First-principles data

compound & functional & remark & E$_{segr}$ vs the solute in its ground-state site in bulk Au (<0 = bound) [eV] \\
\hline
Ge diffusion along the Σ9 (221)[1-10] symmetric tilt grain boundary in fcc Au & r²SCAN & this method missed its lab check & -0.35 \\